We ran HISS on interstitial O near the interface of SiO2 on the polar faces of 4H-SiC (0.6 Å into the amorphous SiO2 from interface 2, the C face, (000-1), of 4H-SiC against SiO2, bonded to 1 C + 2 Si at charge +2, bonded to 2 Si at charge -2) (remark: one site in one model; one charge is only metastable; its depth differs with its charge; the same calculation in HSE06 missed its lab check) and found that its trap energy ET − EV for the +2/0 transition, with EV of 4H-SiC is -0.01 eV. We ran DFT-HSE06 on a V_O centre in the near-interface region of the Al2O3/4H-SiC(0001) system (in a-Al2O3 0.8 Å from interface 1, the Si-face 4H-SiC(0001)/a-Al2O3 interface) (remark: one site in one model; a metastable level; a lower structure may be missing; this method missed its lab check) and found that its trap energy ET − EV for the +2/+1 transition, with EV of 4H-SiC is 1.21 eV.